First-principles data

We ran DFT-PBEsol on Rh_Hf (15-fold site) in Hf5Si3 (space group P6_3/mcm) (1 of 20 replaced) and found that its ΔE_sub is 1.12 eV.